BaPt2In5 in Immm | DFT (r2SCAN) | net magnetic moment 0.0 μB/atom
Mg$_{15}$CdC$_{8}$ in F$\bar{4}$3m, No. 216 | r²SCANh | net magnetic moment 0.0 μB/atom